* (101)-oriented alpha-cristobalite SiO2 with a silanol number of 4.9 OH/nm2 (all single silanols), reaction O-H* + NbF5 → O-NbF4* + HF (first ligand exchange), in-plane supercell area of 1.63 nm²: r²SCAN+rVV10 d_Nb–O (newly formed bond, final state) 1.84 Å